AuCuIn, film, in (001) orientation,, approximately 14 Å thick, indexed in the ordered unit cell, with Pd on the outermost In sites; hybrid DFT (HSE06) (remark: doubtful); density of states within about 0.2 eV of the Fermi level 0.308 states/eV per atom
Mg4AgGa5(101) surface (P4/mmm, no. 123), 8.9 Å thick film; DFT (r2SCAN); density of states within about 0.2 eV of the Fermi level 0.411 states/eV per atom
MnNi3Ga2(11-20) surface (P-3m1, no. 164), 8.1 Å thick film; DFT (LDA); density of states within about 0.2 eV of the Fermi level 0.637 states/eV per atom; spin polarisation near the Fermi level -23.54 %; largest spin moment on one atom 3.792 μB
La3Bi7, film, in (010) orientation,, ca. 13 Å thick, outermost bismuth exchanged for arsenic; BEEF-vdW; density of states within about 0.2 eV of the Fermi level 0.556 states/eV per atom
Zr8NO2(10-10) surface (P-3m1, no. 164), 11.7 Å thick film; DFT-PBEsol; density of states within about 0.2 eV of the Fermi level 0.953 states/eV per atom
TiTa2WN4(11-20) surface (P3m1, no. 156), 4.3 Å thick film; hybrid DFT (HSE06); density of states within about 0.2 eV of the Fermi level 0.545 states/eV per atom
AgNiO2 (silver nickelate), film, in (001) orientation,, approximately 7 Å thick, indexed in the ordered unit cell, with Cu on the outermost Ag sites; DFT-PBEsol; density of states within about 0.2 eV of the Fermi level 0.392 states/eV per atom; spin polarisation near the Fermi level 57.88 %; largest spin moment on one atom 0.896 μB
RuNi(11-20) surface (P3m1, no. 156), 6.6 Å thick film; DFT (r2SCAN); density of states within about 0.2 eV of the Fermi level 1.639 states/eV per atom
Sc3Rh2(0001) surface (P-3m1, no. 164), 5.5 Å thick film; r2SCAN+rVV10; density of states within about 0.2 eV of the Fermi level 0.674 states/eV per atom
HfZrNb2Si2 (I4mm), (100) surface, 3.8 Å film; r2SCAN+SOC; density of states within about 0.2 eV of the Fermi level 1.296 states/eV per atom
Pd (palladium); DFT (LDA); density of states within about 0.2 eV of the Fermi level 2.280 states/eV per atom; mean Fermi velocity 2.881 10⁵ m/s
TiNiCuAl (F-43m, no. 216); DFT-PBEsol; density of states within about 0.2 eV of the Fermi level 0.510 states/eV per atom; mean Fermi velocity 3.160 10⁵ m/s; shear modulus (Hill average) 67.89 GPa; Young's modulus (Hill average) 179.2 GPa; elastic constant C11 209.8 GPa; elastic constant C12 143.2 GPa
Mg6AuBi2(10-10) surface (P-62m, no. 189), 6.6 Å thick film; SCAN+rVV10 (remark: doubtful); density of states within about 0.2 eV of the Fermi level 0.189 states/eV per atom
Hf2VS6 (R-3), sheet, 1 layer; r2SCAN+rVV10; density of states within about 0.2 eV of the Fermi level 0.333 states/eV per atom; spin polarisation near the Fermi level 97.07 %; largest spin moment on one atom 1.180 μB
SrRuGe3 (I4mm, no. 107); r2SCAN+SOC; density of states within about 0.2 eV of the Fermi level 0.533 states/eV per atom
MAX-phase V2GaC(11-20) surface, 7.3 Å thick film; hybrid DFT (HSE06); density of states within about 0.2 eV of the Fermi level 0.379 states/eV per atom